Computed values

Compound	Space group	Case	Method	Remark	Result
γ-TiAl	P4/mmm	-	PBEsol	-	electronic density of states near the Fermi level (within about 0.2 eV) 0.890 states/eV per atom; ⟨v_F⟩ 3.754 10⁵ m/s
monoclinic ordered Ge0.5Si1.5C3	Cm	-1% biaxial strain parallel to (001)	PBE	-	electronic density of states near the Fermi level (within about 0.2 eV) 0.168 states/eV per atom; energy difference ΔE with respect to the unstrained lattice 2.599 meV per atom; average in-plane stress (σ_xx + σ_yy)/2 (tensile > 0) -3.946 GPa
orthorhombic Cu2NiSn	Cmcm	-	LAK	-	electronic density of states near the Fermi level (within about 0.2 eV) 0.433 states/eV per atom
InAlPSb	P3m1	-2% biaxial strain in the (11-20) plane	rev-vdW-DF2	-	electronic density of states near the Fermi level (within about 0.2 eV) 0.101 states/eV per atom; energy difference ΔE with respect to the unstrained lattice 6.376 meV per atom; average in-plane stress (σ_xx + σ_yy)/2 (tensile > 0) -1.863 GPa
monoclinic WPtS4	P2/m	at a pressure of 1.5 GPa	optB86b-vdW	-	electronic density of states near the Fermi level (within about 0.2 eV) 0.461 states/eV per atom
SnGe7	R3m	-1.5% biaxial strain in the (0001) plane	PBEsol	-	electronic density of states near the Fermi level (within about 0.2 eV) 0.062 states/eV per atom; energy difference ΔE with respect to the unstrained lattice 5.293 meV per atom; average in-plane stress (σ_xx + σ_yy)/2 (tensile > 0) -2.238 GPa
rhombohedral Hf2Nb3N5	R-3m	-	r2SCAN	doubtful	electronic density of states near the Fermi level (within about 0.2 eV) 0.428 states/eV per atom
PdCu4Al4Sn	Cm	+1.5% biaxial strain in the (001) plane	PBEsol	doubtful: the k-mesh, or the interpolation on it, may be too coarse	electronic density of states near the Fermi level (within about 0.2 eV) 0.247 states/eV per atom
trigonal ordered Sn0.375Ge0.625	P3m1	uniaxial ε_[11-20] = +2.25%, ε_⊥ = 0	PBEsol	-	electronic density of states near the Fermi level (within about 0.2 eV) 0.150 states/eV per atom; energy difference ΔE with respect to the unstrained lattice 3.174 meV per atom; uniaxial stress (+ tensile, − compressive) 1.859 GPa
MnP-type CrP	-	+1.5% biaxial strain parallel to (001)	LDA (VWN)	-	electronic density of states near the Fermi level (within about 0.2 eV) 0.829 states/eV per atom
hexagonal BaCuBi	P6_3/mmc	at a pressure of 1 GPa	BLYP	-	electronic density of states near the Fermi level (within about 0.2 eV) 0.113 states/eV per atom
rhombohedral PdAuAgBi	R-3m	-	PBEsol	-	electronic density of states near the Fermi level (within about 0.2 eV) 0.318 states/eV per atom
hexagonal Au6CSi2	P-62m	-	PBEsol	doubtful	electronic density of states near the Fermi level (within about 0.2 eV) 0.348 states/eV per atom
hexagonal ScTaP2Cl2	P-6m2	-	LDA (VWN)	-	electronic density of states near the Fermi level (within about 0.2 eV) 0.596 states/eV per atom
cubic AuAgMg2	Fm-3m	-	PBEsol+D3(BJ)	-	electronic density of states near the Fermi level (within about 0.2 eV) 0.275 states/eV per atom; ⟨v_F⟩ 12.71 10⁵ m/s
hexagonal ZrN	P6_3/mmc	-	PBEsol	-	electronic density of states near the Fermi level (within about 0.2 eV) 0.263 states/eV per atom; ⟨v_F⟩ 4.751 10⁵ m/s
hexagonal SbNbTe4	P-6m2	at a pressure of 2 GPa	optB88-vdW	-	electronic density of states near the Fermi level (within about 0.2 eV) 0.840 states/eV per atom
Bi2O2Te	I4/mmm	-	PBE+D3(BJ)	-	electronic density of states near the Fermi level (within about 0.2 eV) 0.047 states/eV per atom
hexagonal AlCu	P-6m2	-	PBEsol	-	electronic density of states near the Fermi level (within about 0.2 eV) 0.237 states/eV per atom; ⟨v_F⟩ 8.509 10⁵ m/s
tetragonal Na2TlAlCl6	P4/mmm	-	SCAN	-	electronic density of states near the Fermi level (within about 0.2 eV) 0.052 states/eV per atom
monoclinic SnReSe4	P2/m	-	PBEsol	-	electronic density of states near the Fermi level (within about 0.2 eV) 0.680 states/eV per atom; spin polarization near the Fermi level 16.98 %; largest atomic spin magnetic moment 0.612 Bohr magnetons
TaS2	-	free-standing 2D crystal, +1.2% in-plane biaxial strain	PBE	-	electronic density of states near the Fermi level (within about 0.2 eV) 0.768 states/eV per atom; energy difference ΔE with respect to the unstrained lattice 4.827 meV per atom; mean normal membrane stress (tension positive) 1.883 N/m
tetragonal HfRuNiSi2	I-4m2	-	PBE	-	electronic density of states near the Fermi level (within about 0.2 eV) 0.477 states/eV per atom; isotropically averaged Drude plasma energy 4.526 eV; Drude plasma frequency for light polarized in the basal plane 3.861 eV; ω_p ∥ c 5.623 eV; bulk resistivity × MFP, directional mean 12.80 10⁻¹⁶ Ω m²; basal-plane resistivity scaling figure of merit (ρ_0λ) 16.38 10⁻¹⁶ Ω m²
monoclinic Sb2RuAlO6	C2/m	-	PBE	-	electronic density of states near the Fermi level (within about 0.2 eV) 0.349 states/eV per atom; spin polarization near the Fermi level -20.05 %; largest atomic spin magnetic moment 0.398 Bohr magnetons
tetragonal YCoGa5	P4/mmm	-	LDA	-	electronic density of states near the Fermi level (within about 0.2 eV) 0.307 states/eV per atom
cubic Pt	Fm-3m	-	r2SCAN	-	electronic density of states near the Fermi level (within about 0.2 eV) 1.749 states/eV per atom; ⟨v_F⟩ 4.360 10⁵ m/s
rhombohedral WMoN	R3m	lattice parameters set to TaMoN values	PW91	-	electronic density of states near the Fermi level (within about 0.2 eV) 0.607 states/eV per atom; ⟨v_F⟩ 3.698 10⁵ m/s
LuS	P63/mmc	-	r2SCAN	-	electronic density of states near the Fermi level (within about 0.2 eV) 0.533 states/eV per atom; ⟨v_F⟩ 4.565 10⁵ m/s; ΔE relative to the B1 phase 101.0 meV per atom
Li2AgSn	Fm-3m	-	PBE	-	electronic density of states near the Fermi level (within about 0.2 eV) 0.299 states/eV per atom; ⟨v_F⟩ 10.42 10⁵ m/s; polycrystalline shear modulus in the Voigt-Reuss-Hill approximation 17.71 GPa; Young's modulus E in the Hill approximation 46.59 GPa; elastic modulus C11 47.68 GPa; elastic modulus C12 39.16 GPa
tetragonal MoReS6	P4/m	-	r2SCAN+rVV10	-	electronic density of states near the Fermi level (within about 0.2 eV) 0.338 states/eV per atom
tetragonal Cu3Ga3Sn2	P4mm	-	r2SCAN+rVV10	-	electronic density of states near the Fermi level (within about 0.2 eV) 0.376 states/eV per atom
rhombohedral Zr2Ta3C5	R-3m	-2.4% biaxial strain parallel to (0001)	PBEsol	-	electronic density of states near the Fermi level (within about 0.2 eV) 0.268 states/eV per atom; energy difference ΔE with respect to the unstrained lattice 26.41 meV per atom; average in-plane stress (σ_xx + σ_yy)/2 (tensile > 0) -15.50 GPa